DFT results

We ran ωB97X-D3(BJ) on the vapor-phase conversion of Si(OCH3)4 and GeH4 into SiH(OCH3)3 and GeH3OCH3 by exchange of ligands and found that its Si-H distance (new bond in the first product) is 1.48 Å, its Si-H Mayer bond order (new bond in the first product) is 0.97, its Hirshfeld charge on the Si in the first product is 0.50 e, its Ge-O distance (new bond in the second product) is 1.78 Å, its Ge-O Mayer bond order (new bond in the second product) is 0.99 and its Hirshfeld charge on the Ge in the second product is 0.38 e.
When the gas-phase ligand exchange SiH3N(CH3)2 + In(CH3)3 → SiH2(CH3)(N(CH3)2) + InH(CH3)2 is calculated with ωB97X-D3(BJ), the Si-H distance (reacting bond in the first reactant) is 1.49 Å, the Si-H Mayer bond order (reacting bond in the first reactant) is 0.95, the Hirshfeld charge on the Si in the first reactant is 0.34 e, the In-C distance (reacting bond in the second reactant) is 2.15 Å, the In-C Mayer bond order (reacting bond in the second reactant) is 1.03 and the Hirshfeld charge on the In in the second reactant is 0.60 e.
We ran ωB97X-D3(BJ) on the gas-phase exchange reaction between SiH2(CH3)N(CH3)2 and AlH3 to form SiH3N(CH3)2 + AlH2(CH3) and found that its Si-H distance (new bond in the first product) is 1.49 Å, its Si-H Mayer bond order (new bond in the first product) is 0.95, its Hirshfeld charge on the Si in the first product is 0.34 e, its Al-C distance (new bond in the second product) is 1.95 Å, its Al-C Mayer bond order (new bond in the second product) is 1.07 and its Hirshfeld charge on the Al in the second product is 0.52 e.
We ran B3LYP-D4/C-PCM on the first transition state in the aqueous cleavage of the Si-H bond of Si(SiH3)3-H (a cluster model of silicon) by F⁻ (2 further explicit waters, etchant at 1 mol/L, associative path; at this point: Si-F forms) and found that its Si-H distance (bond to the leaving group) is 1.487 Å, its magnitude of the imaginary frequency is 90 cm-1, its Si-F distance (forming bond) is 2.135 Å and its angle between the forming bond and the bond to the leaving group is 82 degrees.
We ran B3LYP-D4/C-PCM on the first transition state in the aqueous oxidation of the Si-H bond of Si(SiH3)F2-H (a cluster model of silicon) by H2SO5 (3 further explicit waters, etchant at 1 mol/L, its parts already together, multistep oxidation; at this point: Si-O forms and H transfer) and found that its Si-H distance (bond to the leaving group) is 1.482 Å, its magnitude of the imaginary frequency is 236 cm-1, its Si-O distance (forming bond) is 1.967 Å and its angle between the forming bond and the bond to the leaving group is 78 degrees.
We ran B3LYP-D4/C-PCM on the transition state in the aqueous cleavage of the Si-H bond of Si(SiH3)(OH)2-H (a cluster model of silicon) by acid hydrolysis with H3O⁺ (3 further explicit waters, etchant at 1 mol/L, direct path with no adduct; at this point: Si-O forms, Si-H breaks and 2 H transfers) and found that its Si-H distance (bond to the leaving group) is 1.710 Å, its magnitude of the imaginary frequency is 851 cm-1, its Si-O distance (forming bond) is 1.883 Å and its angle between the forming bond and the bond to the leaving group is 177 degrees.
When the intermediate in the aqueous oxidation of the Si-H bond of Si(OSiH3)2(SiH3)-H (a cluster model of silicon's native oxide) by H2O2 with HF (3 further explicit waters, etchant at 1 mol/L, its parts already together, multistep oxidation; at this point: adduct) is calculated with B3LYP-D4/C-PCM, the Si-H distance (bond to the leaving group) is 1.488 Å.
We ran B3LYP-D4/C-PCM on the intermediate in the aqueous oxidation of the Si-H bond of Si(OH)3-H by peracetic acid with HF (3 further explicit waters, etchant at 1 mol/L, its parts already together, multistep oxidation; at this point: adduct) and found that its Si-H distance (bond to the leaving group) is 1.487 Å.
We ran ωB97X-D3(BJ) on the activated complex in the gas-phase protolytic reaction between SiHCl3 and CH3SH that yields SiCl3SCH3 and H2 (on the singlet potential energy surface) and found that its Si-H distance (breaking bond) is 1.65 Å, its Si-H Mayer bond order (breaking bond) is 0.60, its H-S distance (breaking bond) is 1.54 Å, its H-S Mayer bond order (breaking bond) is 0.55, its Si-S distance (forming bond) is 2.28 Å and its Si-S Mayer bond order (forming bond) is 0.83.
When the first intermediate in the aqueous oxidation of the Si-H bond of Si(SiH3)2(OH)-H (a cluster model of silicon) by H2O2 with HCl (3 further explicit waters, etchant at 1 mol/L, its parts already together, multistep oxidation; at this point: adduct) is calculated with B3LYP-D4/C-PCM, the Si-H distance (bond to the leaving group) is 1.468 Å.
When the intermediate in the aqueous oxidation of the Si-H bond of Si(SiH3)3-H (a cluster model of silicon) by HO2⁻ (1 further explicit water, etchant at 1 mol/L, multistep oxidation; at this point: adduct) is calculated with B3LYP-D4/C-PCM, the Si-H distance (bond to the leaving group) is 1.590 Å, the Si-O distance (new bond) is 1.926 Å and the angle between the new bond and the bond to the leaving group is 174 degrees.
We ran B3LYP-D4/C-PCM on the intermediate in the aqueous cleavage of the Si-H bond of Si(OH)3-H by F⁻ with NH4⁺ (3 further explicit waters, etchant at 1 mol/L, its parts already together, associative path; at this point: adduct) and found that its Si-H distance (bond to the leaving group) is 1.486 Å, its Si-F distance (new bond) is 1.770 Å and its angle between the new bond and the bond to the leaving group is 88 degrees.
When the intermediate in the aqueous cleavage of the Si-H bond of SiF3-H by HF with H3O⁺ (3 further explicit waters, etchant at 1 mol/L, its parts already together, associative path; at this point: adduct) is calculated with B3LYP-D4/C-PCM, the Si-H distance (bond to the leaving group) is 1.479 Å, the Si-O distance (new bond) is 1.991 Å and the angle between the new bond and the bond to the leaving group is 87 degrees.
We ran ωB97X-D3(BJ) on the transition state of the gas-phase protolysis SiH2FN(CH3)2 + HF → SiHF2N(CH3)2 + H2 (singlet path) and found that its Si-H distance (breaking bond) is 1.69 Å, its Si-H Mayer bond order (breaking bond) is 0.49, its H-F distance (breaking bond) is 1.20 Å, its H-F Mayer bond order (breaking bond) is 0.36, its Si-F distance (forming bond) is 1.98 Å and its Si-F Mayer bond order (forming bond) is 0.49.
We ran B3LYP-D4/C-PCM on the first transition state in the aqueous cleavage of the Si-H bond of Si(OH)3-H by water (helped by H3PO4) (3 further explicit waters, etchant at 1 mol/L, associative path; at this point: Si-O forms) and found that its Si-H distance (bond to the leaving group) is 1.461 Å, its magnitude of the imaginary frequency is 104 cm-1, its Si-O distance (forming bond) is 2.293 Å and its angle between the forming bond and the bond to the leaving group is 76 degrees.
When the transition state in the aqueous oxidation of the Si-H bond of Si(SiH3)3-H (a cluster model of silicon) by H2O2 (no further explicit waters, etchant at 1 mol/L, one-step oxidation; at this point: Si-O forms, H-O forms, Si-H breaks, O-O breaks and H transfer) is calculated with B3LYP-D4/C-PCM (remark: a closed shell was kept, though an open one is lower), the Si-H distance (bond to the leaving group) is 1.671 Å, the magnitude of the imaginary frequency is 833 cm-1, the Si-O distance (forming bond) is 2.890 Å and the angle between the forming bond and the bond to the leaving group is 7 degrees.